Computed values

When a sheet of ordered W0.5Mo0.5STe (biaxial in-plane strain ε = +3%) is calculated with DFT-PBEsol, the calculated electronic band gap is 1.09 eV.
We ran AM05 on TiWAl2Co2 [C2221] and found that its total magnetic moment per atom is 0.00 μ_B/atom.
When HfZrSi2O8 [C222] is calculated with DFT-PBE, the lattice constant a is 5.307 Å, the b-axis lattice constant is 9.904 Å, the unit-cell parameter c is 5.307 Å, the theoretical density is 5.404 g/cc, the mean nearest-neighbor separation is 1.844 Å and the minimum first-shell distance around Zr is 2.015 Å.
When trigonal TiSnS4 [P3m1, no. 156] is calculated with PBE+D3(BJ), the directional harmonic mean hole mass ⟨1/m_h*⟩⁻¹ is 0.754 mₑ.
We ran DFT-PBE on cubic BaCaFeNbO6 [F-43m, no. 216] (remark: not the ground state) and found that its cell volume per atom is 13.1 Å³ per atom.
When rhombohedral AlInO3 [R-3, no. 148] is calculated with mBJ, the directional harmonic mean hole mass ⟨1/m_h*⟩⁻¹ is 2.551 mₑ.
We ran B3LYP+D3(BJ) on Zr3SiO8 [P4/mmm] (at 4.5 GPa) and found that its calculated direct gap E_g,dir is 2.792 eV.
We ran DFT-PBEsol on thortveitite-type In2Ge2O7 [C2/m, no. 12] ([001] axis strained uniaxially by -0.5%) and found that its energy relative to the unstrained structure is 0.140 meV atom⁻¹ and its σ (uniaxial, tension positive) is -0.662 GPa.
When monoclinic Zr4PdPt3Si4 [Pm, no. 6] is calculated with DFT-r2SCAN (remark: doubtful: it includes the strain energy of another functional's geometry), the ΔH_f is -1.20 eV atom⁻¹.
We ran r2SCAN+D3(BJ) on rhombohedral ScSbSe2Te [R3m, no. 160] and found that its calculated direct gap E_g,dir is 0.966 eV.
We ran PBE+U on tetragonal LuMn2O4 [I41/a, no. 88] and found that its lattice constant a is 5.658 Å and its unit-cell parameter c is 9.735 Å.
When trigonal LiBaLaHf3O9 [P3m1, no. 156] is calculated with MACE-MPA-0 (machine-learned potential), the lowest zone-center optical phonon frequency (negative if imaginary) is -157.2 cm^-1.